Computed values

Compound, Space group, Theory, Average volume per atom [Å3/atom]
tetragonal LiZn₂AlO₄, I4̄2m, DFT (PBEsol), 10.9